Computed values

crystal, symmetry, theory, result
NiAgV6, Pm-3, DFT-LDA, density of electronic states g(E) within roughly 0.2 eV on either side of the Fermi level 1.458 states/eV per atom
Pt3CaB2, P6/mmm, DFT (PBEsol), density of electronic states g(E) within roughly 0.2 eV on either side of the Fermi level 0.285 states/eV per atom; Hill shear modulus 102.4 GPa; VRH Young's modulus 264.0 GPa; C11 355.9 GPa; C12 129.8 GPa; C13 141.0 GPa